Simulation summary

formula  symmetry  case  functional  remark  result
Na2SiMoN4  I-4  +4.5% biaxial strain in the (001) plane, other dimensions held  r2SCAN  -  E_strained − E_unstrained 28.39 meV per atom; mean in-plane stress σ∥ (positive = tensile) 6.659 GPa
MgMoF6 (magnesium molybdenum fluoride)  P-31c  +0.8% biaxial strain in the (0001) plane  CHGNet 0.3.0 (machine-learned potential)  -  E_strained − E_unstrained 0.253 meV per atom; mean in-plane stress σ∥ (positive = tensile) 0.373 GPa
keatite (silicon(IV) oxide)  -  -1.5% uniaxial strain along [110]  non-SCC DFTB (tight binding)  -  E_strained − E_unstrained 0.690 meV per atom; uniaxial stress (+ tensile, − compressive) -0.999 GPa
intermetallic Ta2V3W  R-3m  +2% biaxial strain in the (11-20) plane  r2SCAN+D3(BJ)-ATM  -  E_strained − E_unstrained 12.96 meV per atom; mean in-plane stress σ∥ (positive = tensile) 6.539 GPa
BiTiBaNaO6  F-43m  -1% biaxial strain in the (001) plane  PBEsol  -  E_strained − E_unstrained 3.045 meV per atom; mean in-plane stress σ∥ (positive = tensile) -3.494 GPa
HfNiGa  P-62m  +1% uniaxial strain along [0001]  PBEsol  doubtful: the k-mesh, or the interpolation on it, may be too coarse  E_strained − E_unstrained 0.694 meV per atom; uniaxial stress (+ tensile, − compressive) 1.263 GPa
Sc4Te3Se  Cmmm  +2.4% uniaxial strain along [100], other dimensions held  PET-MAD-S 1.6 (machine-learned potential)  -  E_strained − E_unstrained 4.629 meV per atom; uniaxial stress (+ tensile, − compressive) 2.502 GPa
PtNi2Ge4 (platinum nickel germanide)  R-3m  -2.4% biaxial strain in the (0001) plane  PET-OMat-S (machine-learned potential)  -  E_strained − E_unstrained 14.63 meV per atom; mean in-plane stress σ∥ (positive = tensile) -6.282 GPa
AlGaIn2Sb2As2  Cm  +0.8% uniaxial strain along [001]  r2SCAN  -  E_strained − E_unstrained 0.445 meV per atom; uniaxial stress (+ tensile, − compressive) 0.640 GPa
4H-zinc monosulfide  -  +2% uniaxial strain along [0001], other dimensions held  PBEsol  -  E_strained − E_unstrained 3.124 meV per atom; uniaxial stress (+ tensile, − compressive) 2.827 GPa
RbCr5S8 (rubidium chromium sulfide)  C2/m  +1.5% biaxial strain in the (001) plane, other dimensions held  PET-OMat-S (machine-learned potential)  -  E_strained − E_unstrained 4.085 meV per atom; mean in-plane stress σ∥ (positive = tensile) 2.194 GPa
delafossite copper aluminum dioxide  R-3m  +3% uniaxial strain along [1-100], other dimensions held  PET-OMAD-S+D3(BJ) (machine-learned potential)  -  E_strained − E_unstrained 7.947 meV per atom; uniaxial stress (+ tensile, − compressive) 8.432 GPa